DFT results

The etch reaction LaF3(s) + 3 iPrOH(g) → La(OiPr)3(g) + 3 HF(g) of bulk LaF3 (P-3c1) was studied in ωB97M-V//r2SCAN+rVV10 (remark: only r2SCAN+rVV10 has a lab check's verdict), where its overall ΔE per removed atom equals 6.64 eV.
Within ωB97M-V//r2SCAN+rVV10, the reaction Zr* + 4 F* + 2 CF3COOH(g) → Zr vacancy + ZrF2(CF3COO)2(g) + 2 HF(g) at a top Zr atom (originally bonded to 6 F) on β-ZrF4 (100) facet (in-plane supercell area: 1.54 nm2) (remark: r2SCAN+rVV10 missed its lab check on which materials etch) is found to have an overall ΔE per removed atom of 3.90 eV.
The reaction Ga* + 3 F* + 3 Si(CH3)3(OCH3)(g) → Ga(OCH3)3(g) + 3 SiF(CH3)3(g) at the added Ga atom (originally bonded to 6 F) on GaF3 (01-12) with one GaF3 unit added (in-plane supercell area: 2.01 nm2) was studied in HSE06-D3(BJ)//r2SCAN+rVV10 (remark: r2SCAN+rVV10 missed its lab check on which materials etch), where its overall ΔE per removed atom equals 1.74 eV.
Within r2SCAN+rVV10, the reaction Hf* + 4 F* + 2 CF3COOH(g) → Hf vacancy + HfF2(CF3COO)2(g) + 2 HF(g) at a top Hf atom (originally bonded to 6 F; already out on the surface, 6.3 Å from its lattice site) on surface-fluorinated monoclinic HfO2(-111) (F coverage: 18.3 atoms/nm²) (reconstructed surface, 1.31 nm² cell) (remark: this method missed its lab check on which materials etch; the surface has many rebuilt forms, and lower ones may exist; the surface is metastable, as it has a lower form) is found to have an overall ΔE per removed atom of 2.96 eV.
The reaction Al* + 3 F* + 2 THF(g) → AlF3(THF)2(g) at the added Al atom (originally bonded to 5 F) on α-AlF3(01-12) with one added AlF3 unit (1.92 nm² cell) was studied in r2SCAN+rVV10 (remark: not checked against measurements), where its overall ΔE per removed atom equals 0.88 eV.
Within r2SCAN+rVV10, the reaction Al* + 3 iPrOH(g) → Al vacancy holding 3 H + Al(OiPr)3(g) at a top Al atom (originally bonded to 3 O) on clean (0001) facet of α-Al2O3 (in-plane supercell area: 1.37 nm2) (remark: this method missed its lab check on which materials etch) is found to have an overall ΔE per removed atom of -0.53 eV.
Within rev-vdW-DF2//r2SCAN+rVV10, the etch reaction InF3(s) + 3 CF3COOH(g) → In(CF3COO)3(g) + 3 HF(g) of bulk InF3 crystal (R-3c) (remark: only r2SCAN+rVV10 has a lab check's verdict) is found to have an overall ΔE per removed atom of 1.78 eV.
Within RPBE//r2SCAN+rVV10, the reaction Hf* + 4 Cl* + Hacnac(g) → Hf vacancy + HfCl3(acnac)(g) + HCl(g) (acnac = 4-iminopent-2-en-2-olate) at a top Hf atom (originally bonded to 4 O and 3 Cl) on chlorine-terminated m-HfO2(-111) with a Cl surface density of 9.2 nm⁻² (in-plane supercell area: 1.31 nm2) (remark: r2SCAN+rVV10 missed its lab check on which materials etch; includes the strain of a crowded layer; may include a rearrangement of the surface) is found to have an overall ΔE per removed atom of -2.52 eV.